DFT results

GGA-PBEsol run on Si2AsNO (P21) finished: median energy of optical excitations = 5.393 eV
TASK run on SnGe6Si (I-4) finished: median energy of optical excitations = 3.845 eV